At the DFT (r2SCAN) level, Sr3Ir5Te13 (C2/m) shows a calculated density of 7.79 g/cm3, a signed distance to the hull of all other phases (positive above) of 96 meV per atom, a crystal binding energy relative to isolated atoms of 4.09 eV/atom and a D(E_F) of 0.55 per eV per atom. At the DFT (r2SCAN) level, X1-Gd2SiO5 shows a volume of 12.9 Å³/atom.